First-principles data

intermetallic Ca2AgGa in Amm2, (010) slab, 6.1 Å thin film
functional: PBE
work function: 2.39 eV